| formula | space group | method | energy above the convex hull [meV atom⁻¹] | D_calc [g/cm3] | heat of formation with spin-orbit effects included [eV atom⁻¹] |
|---|---|---|---|---|---|
| tetragonal FeFr2F6 | I4/mmm | r2SCAN+U | 0.0 | 5.31 | -2.636 |